First-principles data

HSE06 hybrid DFT gives monoclinic Ca2(O2)F2 (space group C2/m) a calculated bandgap energy of 5.85 eV.